DFT results

ZnPbSe2 (P4/mmm) by MACE-MPA-0 (machine-learned potential) → E_mix (ref. PbSe and ZnSe, both Fm-3m) 163.8 meV per atom